First-principles data

HSE06 hybrid DFT gives F<sub>O</sub> (next to 3 Mn) in Cd<sub>2</sub>Mn<sub>3</sub>O<sub>8</sub> (P6<sub>3</sub>mc, No. 186) (substituted fraction x = 1/16) a calculated maximum gap around the Fermi energy of 2.130 eV, a calculated HOMO-LUMO gap of 2.130 eV, a total spin moment m<sub>s</sub> of the cell of 19 Bohr magnetons and a highest spin moment of any atom of 3.774 Bohr magnetons. DFT (PBEsol) predicts that a (100)-oriented surface of ordered AlAs<sub>0.8</sub>Sb<sub>0.2</sub> (I-4m2, No. 119) (4.1 Å thin film) has a calculated band-gap energy of 1.33 eV. LAK predicts that LaYNb<sub>2</sub>O<sub>8</sub> (C2, No. 5) (remark: doubtful: it includes the strain energy of another functional's geometry) has an E<sub>form</sub> of -3.55 eV/atom. r2SCAN+SOC predicts that a neutral Hf-on-Zr antisite (site 1 of 2) in HfZr3CN3 (Pmmm) (32-atom cell) has a near-Fermi-level density of states (DOS, window half-width ≈ 0.4 eV) of 0.280 states/eV per atom. r2SCAN meta-GGA predicts that a (100)-oriented surface of D022 NbAl<sub>3</sub> (I4/mmm, No. 139) (3.8 Å thin film) has a near-Fermi-level density of states (DOS, window half-width ≈ 0.2 eV) of 0.854 states/eV per atom. r2SCAN meta-GGA gives RuCuAl<sub>4</sub> (R-3m, No. 166) a lattice parameter along the a axis of 4.081 Å and a c-axis length of 20.30 Å. DFT (PBE) gives the (110) surface of TaReSi4 (C2/m) (9.0 Å film) a calculated band-gap energy of 0.00 eV. DFT (PBEsol) predicts that MoP (P-6m2) has a near-Fermi-level density of states (DOS, window half-width ≈ 0.2 eV) of 0.374 states/eV per atom and an average electron speed at the Fermi level of 6.441 10⁵ m/s. DFT (PBEsol) predicts that V<sub>Y</sub><sup>0</sup> (site 1 of 2) in SmY (P-6m2, No. 187) (32-atom supercell) has a mean radial shift ⟨Δr⟩ of the defect's first neighbours (negative if inward) of -0.034 Å and a largest atomic shift in the host crystal of 0.075 Å. DFT (PBEsol) gives Li<sub>Al</sub><sup>0</sup> in tetragonal γ-LiAlO<sub>2</sub> (vs. pure elements, 32 atoms/cell) a formation enthalpy of 8.14 eV. DFT-LDA predicts that ScTiN<sub>2</sub> (Pmmn, No. 59) has a near-Fermi-level density of states (DOS, window half-width ≈ 0.4 eV) of 0.301 states/eV per atom. PBE+D4 gives V<sub>O</sub><sup>0</sup> (next to 2 Cd and 4 Mg) in ordered Mg<sub>0.5</sub>Cd<sub>0.25</sub>Zn<sub>0.25</sub>O (P4/mmm, No. 123) (vs. pure elements, 32 atoms/cell) a formation enthalpy of 3.99 eV.